Calculated properties

GGA-PBE predicts that Os2SiZr in Fm-3m, #225 has a theoretical density of 13.57 g cm⁻³ and a cohesive energy of the solid of 7.27 eV atom⁻¹. r2SCAN, from the Fermi surface gives Zr5BeIn3 in P63/mcm a mean plasma energy ħω_p of 2.57 eV. r2SCAN+rVV10 gives 3C-carborundum in F-43m, #216 a theoretical density of 3.23 g cm⁻³ and a cohesive energy of the solid of 6.59 eV atom⁻¹. In the lab, it shows a density of 3.2 g/cm³ (cubic, 298 K) and a cohesive energy of 1227 kJ/mol (β, 0 K, from formation enthalpies). DD-r2SCANH with spin-orbit coupling predicts that CsTlTiO3 in Cmcm has an energy by which the lowest direct gap exceeds the band gap with the DD-r2SCANH functional of 0.33 eV. HSE predicts that CsSb (cesium monoantimonide) in P212121, #19 has a theoretical smallest valence-to-conduction band separation at the same k-point of 1.11 eV. In experiments on it, the band gap is 0.8 eV. r²SCAN predicts that CsH2KPd in Pnma, #62 has a formation energy from the elements of -0.31 eV atom⁻¹. r²SCAN gives NbN (niobium mononitride) in Pm-3m, #221 a magnetic moment of 0.00 μ_B/atom. a test of r2SCAN's magnetic order (no splitting calculated) gives CrLiSe2 in P63mc, #186 an average altermagnetic spin splitting (HSE06) of 0.000 eV.